Computed values

According to DD-r2SCAN, the H–N complex (Hᵢ–Nᵢ) in monoclinic hafnium(IV) oxide in P2₁/c, No. 14 (total magnetic moment 0 μB for q = +2 and 1 μB for q = +1, metastable configuration at q = +1) (remark: one charge is never the lowest (negative U); such values missed their lab check) has an E_abs for electron photoemission to the conduction band from q = +1 (vertical) of 2.26 eV. According to HSE06, Bi replacing Si in β-trisilicon tetranitride in P6₃/m, No. 176 (net magnetization 0 μB (q = -1), 1 μB (q = -2)) (remark: it has rearranged away from the named sites; such energies were too low in their lab check) has an E_abs for electron photoemission to the conduction band from q = -2 (vertical) of 1.94 eV and an E_em^vert (h⁺ capture, initial q = -2) of 3.82 eV. At the HSE06 level, Te replacing O in beta-gallium sesquioxide in C2/m, No. 12 (O site in a shell of 3 Ga, mean radius 1.91 Å, charge states +5 and +4 with net moments of 1 μB and 0 μB respectively) (remark: it has rearranged away from the named sites; one charge is never the lowest (negative U); the same atoms are lower as another defect; an unsure charge correction; the host also self-traps holes; such energies were too low in their lab check) shows a vertical hole photoionization energy of the defect in charge state +5 of 2.38 eV. According to HISS, Ir on Si's site in α-quartz SiO2 in P3221 (net spin 2 μB at charge -3 and 1 μB at charge -4) (remark: the spin is unsure; an unsure charge correction; such values missed their lab check) has an E_abs for electron photoemission to the conduction band from q = -4 (vertical) of 1.73 eV and an E_em^vert (h⁺ capture, initial q = -4) of 7.24 eV.